Computed values

crystal, space group, method, worst-axis ρ_0λ [×10⁻¹⁶ Ω m²]
Sr2Cu2In3, C2/m, r2SCAN, 28.8
Nb5Ge2Sb, I4/mcm, r2SCAN, 15.6